First-principles data

KNaGdTaO₅ (100) in P4/nmm, 5.6 Å film by GGA-PBEsol -> electron affinity 2.1 eV
AgInSeTe (112̄0) in R3m, 8.9 Å film by LDA -> electron affinity 5.0 eV